According to HSE06, a thin film exposing the (010) face of YScInN3 (approximately 7 Å thick, indexed in the ordered unit cell, with Al on the outermost Y sites) has an electron affinity χ of 3.52 eV.